PBEsol on HSE06 geometries predicts that a Si dangling bond (backed by three Si, a centre of the Pb family) (charge +1; 1.1 Å into the Si from the interface; nearest its centre are Si at 0.0 Å, Si at 2.3 Å and Si at 2.3 Å) in a stack of model of the nitrided Si(110)–SiO<sub>2</sub> interface (remark: atoms' shifts narrowly missed their lab check; one small model of the interface) has an initial-state Si 2p binding-energy shift caused by the defect (one atom 4.1 Å from the defect's centre, the higher in value of 2 sorts there) of 0.40 eV and an initial-state O 1s binding-energy shift caused by the defect (one atom 4.1 Å from the defect's centre) of 0.27 eV.